DFT results

ZrMoS4 (space group P-6m2) | GFN1-xTB (tight binding) (remark: doubtful: it relaxed to a cell whose proportions differ from the given one's by over 8%) | bulk elastic modulus: 53 GPa
Ge2TiV (space group Pmmm) | GGA-PBEsol | bulk elastic modulus: 144 GPa
CoFe2Pd2 (space group I4mm) | PET-OMat-S (machine-learned potential) | bulk elastic modulus: 163 GPa
C3Hf2W (space group I4/mmm) | PET-OMat-S (machine-learned potential) | bulk elastic modulus: 259 GPa
LuO3Sc (space group P-3m1) | MACE-MPA-0 (machine-learned potential) | bulk elastic modulus: 161 GPa
MgSe2Zn (space group P3m1) | SevenNet-l3i5 (machine-learned potential) | bulk elastic modulus: 49 GPa
Ir3Pt (space group Pm-3m) | r²SCAN | bulk elastic modulus: 350 GPa
Co2IrTa (space group P4/mmm) | PET-OMat-S (machine-learned potential) | bulk elastic modulus: 257 GPa
Al3AsPSb (space group P3m1), on the lattice of Ga3PAsSb | MACE-MPA-0 (machine-learned potential) | bulk elastic modulus: 65 GPa
GaN2Sc (space group P3m1) | SevenNet-0 (machine-learned potential) | bulk elastic modulus: 143 GPa
HgSTeZn (space group R3m) | Stillinger-Weber (force field) | bulk elastic modulus: 65 GPa
GeSi7 (space group P-43m) | GGA-PBEsol | bulk elastic modulus: 91 GPa
Li4Au2SnPb (space group R3m) | PET-OMAD-S (machine-learned potential) | bulk elastic modulus: 58 GPa
Zn2SnGeO6 (space group R3) | MACE-MPA-0 (machine-learned potential) | bulk elastic modulus: 184 GPa
AuInPdSn (space group P3m1) | MACE-MPA-0 (machine-learned potential) | bulk elastic modulus: 78 GPa
cubic O2Zr (space group Fm-3m) | GGA-PBEsol | bulk elastic modulus: 254 GPa; vs experiment: O2Zr (cubic, Fm-3m): bulk modulus 239 GPa (film, nanostructure, nanocrystalline, 5-10 nm grains, stabilizer-free, derived from indentation, nanoindentation)
Pt2Pd2GeNi (space group Pmmm) | SevenNet-l3i5 (machine-learned potential) | bulk elastic modulus: 159 GPa
Pt (space group Fm-3m) | r²SCAN | bulk elastic modulus: 272 GPa; vs experiment: bulk modulus 273 GPa (300 K, isothermal, Vinet equation-of-state fit to shock and static data)
BaO6SrTi2 (space group Fm-3m) | GGA-PBEsol | bulk elastic modulus: 182 GPa
Ge3N8Si3 (space group R-3m) | PET-MAD-S 1.6+D3(BJ) (machine-learned potential) | bulk elastic modulus: 275 GPa
HfZr3C2N2 (space group Cm) | PET-OMAD-S (machine-learned potential) | bulk elastic modulus: 231 GPa
As2Ga4PSb (space group Pmm2) | GGA-PBEsol | bulk elastic modulus: 68 GPa
CeIn3RhZn2 (space group P-4m2) | MACE-MPA-0 (machine-learned potential) | bulk elastic modulus: 68 GPa
AuGdSn (space group F-43m), on the lattice of ScAuSn | MACE-MPA-0 (machine-learned potential) | bulk elastic modulus: 147 GPa
Ag2AlCu (space group C2/c) | EAM (force field) | bulk elastic modulus: 122 GPa
Cl2F2K2Zn (space group I4/mmm) | PET-MAD-S 1.6 (machine-learned potential) | bulk elastic modulus: 28 GPa
Li2Co3TaO8 (space group R-3m) | PET-OMat-S (machine-learned potential) | bulk elastic modulus: 130 GPa
LiPt2Zn (space group P4/mmm) | PET-OMAD-S (machine-learned potential) | bulk elastic modulus: 149 GPa
Pd2Co3 (space group R-3m) | EAM (force field) | bulk elastic modulus: 184 GPa
Au (space group Fm-3m) | GGA-PBEsol | bulk elastic modulus: 175 GPa; vs experiment: bulk modulus 173.2 GPa (298 K, isothermal)
MoSi4V2Zr (space group Pmm2) | PET-OMat-S (machine-learned potential) | bulk elastic modulus: 149 GPa
W | EAM (force field) | bulk elastic modulus: 308 GPa; vs experiment: bulk modulus 323.2 GPa (300 K)